When an isolated system of one neutral germanium atom and one neutral antimony atom (most stable electronic state found within the spin-unrestricted approach) is calculated with scalar-relativistic r2SCAN, the spin-squared expectation value ⟨S²⟩ at 1.3 Å is 0.75, the spin-squared expectation value ⟨S²⟩ at 1.4 Å is 0.76, the spin-squared expectation value ⟨S²⟩ at 1.5 Å is 0.76, the spin-squared expectation value ⟨S²⟩ at 1.6 Å is 0.76, the spin-squared expectation value ⟨S²⟩ at 1.8 Å is 0.76 and the spin-squared expectation value ⟨S²⟩ at 2 Å is 0.76.

When an isolated pair of neutral Zn and Ir atoms (lowest electronic state found, spin-unrestricted) is calculated with scalar-relativistic r2SCAN, the spin-squared expectation value ⟨S²⟩ at 0.8 Å is 0.76, the spin-squared expectation value ⟨S²⟩ at 0.9 Å is 0.77, the spin-squared expectation value ⟨S²⟩ at 1 Å is 0.77, the spin-squared expectation value ⟨S²⟩ at 1.1 Å is 0.77, the spin-squared expectation value ⟨S²⟩ at 1.2 Å is 0.76 and the spin-squared expectation value ⟨S²⟩ at 1.3 Å is 0.76.

We ran scalar-relativistic r2SCAN on an isolated system of one neutral silicon atom and one neutral lead atom (most stable electronic state found within the spin-unrestricted approach) and found that its spin-squared expectation value ⟨S²⟩ at 0.6 Å is 2.01, its spin-squared expectation value ⟨S²⟩ at 0.7 Å is 0.00, its spin-squared expectation value ⟨S²⟩ at 0.8 Å is 0.00, its spin-squared expectation value ⟨S²⟩ at 0.9 Å is 0.00, its spin-squared expectation value ⟨S²⟩ at 1 Å is 0.00 and its spin-squared expectation value ⟨S²⟩ at 1.1 Å is 0.00.

When an isolated system of one neutral gallium atom and one neutral antimony atom (most stable electronic state found within the spin-unrestricted approach) is calculated with scalar-relativistic r2SCAN, the spin-squared expectation value ⟨S²⟩ at 0.7 Å is 2.00, the spin-squared expectation value ⟨S²⟩ at 0.8 Å is 0.00, the spin-squared expectation value ⟨S²⟩ at 0.9 Å is 0.00, the spin-squared expectation value ⟨S²⟩ at 1 Å is 0.00, the spin-squared expectation value ⟨S²⟩ at 1.1 Å is 0.00 and the spin-squared expectation value ⟨S²⟩ at 1.2 Å is 0.00.